{"formula": "amorphous InGaZnO4 of low density (4.75 g/cm³)", "case": "O atom (neighbours Ga at 1.91 Å (which has 4 O), Zn at 1.95 Å (4 O), In at 2.15 Å (5 O), In at 2.49 Å (5 O); H at 2.24 Å; 2.24 Å from the defect) at interstitial H (charge 0; as H on metal; nearest metals In at 2.3 Å, In at 2.5 Å, In at 2.6 Å, Ga at 2.7 Å and In at 2.8 Å)", "xc": "LAK on r2SCAN geometries", "remark": "a learned potential made the glass; the structure isn't a minimum in HSE06; this form is never the stable one in HSE06", "isotropic ¹⁷O hyperfine coupling [MHz]": -26.7, "principal ¹⁷O hyperfine value (smallest in size) [MHz]": -11.8, "principal ¹⁷O hyperfine value (middle in size) [MHz]": -12.2, "principal ¹⁷O hyperfine value (largest in size) [MHz]": -56.2}